First-principles data

crystal & space group & system & functional & remark & result \\
\hline
excess Cu atom dissolved in fluorosilicate glass (SiOF) at 7% F & - & charge: +1, configurational average over supercells & r²SCAN & the glass is a bond-switching model & Bader charge of Cu (at the start of migration) 0.73 e; net spin moment (at the start of migration) 0 μB; distance from Cu to its nearest atom (at the start of migration) 1.89 Å; strain energy of the glass (at the start of migration) 0.57 eV \\
clean (111) surface of copper & - & surface Cu atom (bonded to 9 Cu, and to I and Hf of the adsorbate; 0.1 Å above the adsorbate-free surface's top heavy atom; one of 3 alike) beside intact adsorbed HfI4, at a coverage of 1.14/nm² & r²SCAN on r²SCAN+rVV10 geometries & - & Bader charge of Cu (ground state) 0.04 e; Bader charge of Cu (with the core hole, counting its charge) 0.55 e; range of the initial-state Cu 2p3/2 shifts over the like atoms (highest less lowest) 0.08 eV \\
excess Cu atom dissolved in P-doped SiO2 glass with P:Si of 1:8 & - & charge: 0, configurational average over supercells & r²SCAN & the glass is a bond-switching model & Bader charge of Cu (at the transition state of migration) 0.41 e; net spin moment (at the transition state of migration) 1 μB; distance from Cu to its nearest atom (at the transition state of migration) 2.32 Å; strain energy of the glass (at the transition state of migration) 1.51 eV \\
single interstitial Cu atom in a-LaAlO$_{3}$ & - & charge: 0, configurational average over supercells & r²SCAN & a learned potential made the glass; charge or spin leaves the guest in some cells & Bader charge of Cu (at the transition state of migration) 0.61 e; net spin moment (at the transition state of migration) 1 μB; distance from Cu to its nearest atom (at the transition state of migration) 1.92 Å; strain energy of the glass (at the transition state of migration) 2.02 eV \\
single interstitial Cu atom in a-Ge$_{2}$As$_{3}$Se$_{5}$ & - & q = 0, ensemble mean over amorphous models, lowest-energy site in each & r²SCAN & a learned potential made the glass; the guest binds to a flaw of the glass in some cells; charge or spin leaves the guest in some cells & Bader charge of Cu 0.39 e; net spin moment 1 μB \\
single interstitial Cu atom in a-Pd$_{80}$Si$_{20}$ & - & atom relaxed after insertion at the largest voids, unweighted mean over sites & r²SCAN & a learned potential made the glass & Bader charge of Cu (at the easiest hop's saddle) 0.20 e; Bader volume of Cu (at the easiest hop's saddle) 11.6 Å³; magnetic moment of Cu (at the easiest hop's saddle) 0.0 μB; distance from Cu to its nearest atom (at the easiest hop's saddle) 2.43 Å \\
atomic Cu incorporated interstitially in a-C:H ([H] = 36 at.%) & - & charge: 0, configurational average over supercells & r²SCAN & the glass is a bond-switching model & Bader charge of Cu (at the start of migration) 0.49 e; net spin moment (at the start of migration) 1 μB; distance from Cu to its nearest atom (at the start of migration) 2.00 Å; strain energy of the glass (at the start of migration) 0.05 eV \\
one Cu adatom on unsupported graphene with a hexagonal hexavacancy, one whole carbon ring taken out & - & adsorbed state, relaxed & r²SCAN+rVV10 & - & Bader charge of Cu 0.67 e; Hirshfeld moment of Cu 0.03 μB; net spin moment 0.96 μB; shortest Cu-C distance 1.86 Å \\
single interstitial Cu atom in a-Hf$_{2}$Si$_{2}$O$_{5}$N$_{2}$ & - & q = -1, ensemble mean over amorphous models, lowest-energy site in each & r²SCAN & a learned potential made the glass & Bader charge of Cu 0.19 e; net spin moment 0 μB \\
amorphous Ti$_{42}$C$_{17}$N$_{41}$ with one Ti atom replaced by Cu & - & mean across local environments, one per site & r²SCAN & a learned potential made the glass & Bader charge of Cu 0.62 e; Bader volume of Cu 11.1 Å³; magnetic moment of Cu 0.0 μB; distance from Cu to its nearest atom 1.98 Å \\
Ti$_{3}$SiC$_{2}$ & No. 194 & Cu substituting for Ti (Cu$_\text{Ti}$), energetically preferred site among the inequivalent ones & r²SCAN & - & Bader charge of Cu 0.39 e; magnetic moment of Cu 0.0 μB; relaxation volume -1.3 Å³; shortest Cu-C distance 2.11 Å; shortest Cu-Si distance 2.65 Å \\
single interstitial Cu atom in a-ZrO$_{2}$ & - & charge: +1, configurational average over supercells & r²SCAN & a learned potential made the glass & Bader charge of Cu (at the transition state of migration) 0.74 e; net spin moment (at the transition state of migration) 0 μB; distance from Cu to its nearest atom (at the transition state of migration) 1.86 Å; strain energy of the glass (at the transition state of migration) 1.53 eV \\
single interstitial Cu atom in a-GeSe & - & q = +1, ensemble mean over amorphous models, lowest-energy site in each & r²SCAN & a learned potential made the glass & Bader charge of Cu 0.33 e; net spin moment 0 μB \\
an extra Cu atom in amorphous HfO2 & - & charge +1, mean over cells & r²SCAN & a learned potential made the glass & Bader charge of Cu (at the transition state of migration) 0.63 e; net spin moment (at the transition state of migration) 0 μB; distance from Cu to its nearest atom (at the transition state of migration) 1.87 Å; strain energy of the glass (at the transition state of migration) 1.06 eV \\
single interstitial Cu atom in a-HfSiO$_{4}$ & - & q = +2, ensemble mean over amorphous models, lowest-energy site in each & r²SCAN & a learned potential made the glass & Bader charge of Cu 1.24 e; net spin moment 1 μB \\
an extra Cu atom in amorphous Ru50Ti50 & - & relaxed from the largest voids, mean over sites & r²SCAN & a learned potential made the glass & Bader charge of Cu (at rest) -0.66 e; Bader volume of Cu (at rest) 14.2 Å³; magnetic moment of Cu (at rest) 0.0 μB; distance from Cu to its nearest atom (at rest) 2.40 Å \\
single Cu atom on free-standing ML h-BN with an N-rich 5-7 tilt grain boundary (N-N bonds, misorientation 21.8°) & - & landing site for approach from below & r²SCAN+rVV10 & - & Bader charge of Cu 0.81 e; Hirshfeld moment of Cu 0.41 μB; net spin moment 1 μB; shortest Cu-N distance 1.80 Å \\
amorphous Ta$_{50}$C$_{25}$N$_{25}$ with one Ta atom replaced by Cu & - & mean across local environments, one per site & r²SCAN & a learned potential made the glass & Bader charge of Cu 0.19 e; Bader volume of Cu 12.3 Å³; magnetic moment of Cu 0.0 μB; distance from Cu to its nearest atom 2.02 Å \\
W$_{2}$C & No. 162 & Cu substituting for C (Cu$_\text{C}$), energetically preferred site among the inequivalent ones & r²SCAN & - & Bader charge of Cu -0.49 e; magnetic moment of Cu 0.0 μB; relaxation volume 5.9 Å³; shortest Cu-C distance 2.10 Å; shortest Cu-W distance 2.39 Å \\
Cu adatom on free-standing 1L 1H-MoSe$_{2}$ with one V_Mo point defect & - & adsorbed state, relaxed & r²SCAN+rVV10 & - & Bader charge of Cu 0.49 e; shortest Cu-Se distance 2.40 Å; shortest Cu-Mo distance 2.96 Å \\
single interstitial Cu atom in a-Ga$_{2}$O$_{3}$ & - & q = +1, ensemble mean over amorphous models, lowest-energy site in each & r²SCAN & a learned potential made the glass & Bader charge of Cu 0.68 e; net spin moment 0 μB \\
single interstitial Cu atom in a-Ta$_{2}$O$_{5}$ & - & charge: +2, configurational average over supercells & r²SCAN & a learned potential made the glass & Bader charge of Cu (at the transition state of migration) 1.21 e; net spin moment (at the transition state of migration) 1 μB; distance from Cu to its nearest atom (at the transition state of migration) 1.89 Å; strain energy of the glass (at the transition state of migration) 2.41 eV \\
single interstitial Cu atom in a-Ru$_{50}$Ta$_{50}$ & - & atom relaxed after insertion at the largest voids, unweighted mean over sites & r²SCAN & a learned potential made the glass & Bader charge of Cu (at rest) -0.52 e; Bader volume of Cu (at rest) 12.5 Å³; magnetic moment of Cu (at rest) 0.0 μB; distance from Cu to its nearest atom (at rest) 2.43 Å \\
Si & No. 227 & Cu interstitial at the (111) CTB, q = +1 & r²SCAN (VASP) & - & Bader charge of Cu (on the lowest site in the fault) 0.2 e; shortest Cu-Si distance (on the lowest site in the fault) 2.413 Å; Bader charge of Cu (far from the fault) 0.2 e; shortest Cu-Si distance (far from the fault) 2.415 Å \\